DFT results

| Compound | Space group | System | Functional | Binding energy of the lowest Q = 0 exciton [eV] | Refractive index n at 589 nm with electron-hole interaction |
|---|---|---|---|---|---|
| tetragonal AlB4N5 | I-4m2 | +2% [110] uniaxial strain | G0W0+BSE | 0.373 | 2.143 |